A C atom (bonded to 2 H, C and S) of intact adsorbed BuSH on dehydrated a-SiO₂ (strained, exposed Si sites, 1.4 free OH nm⁻²) (coverage 0.69 per nm²) was studied in r2SCAN ΔSCF on r2SCAN+rVV10 geometries (remark: its lab check passed, but had no case like this; one small patch, and a learned potential made the glass; the surface is metastable, as it has a lower form), where its EB(C 1s) (adsorbate-free surface E_vac = 0, calibrated to one experimental line) equals 292.16 eV.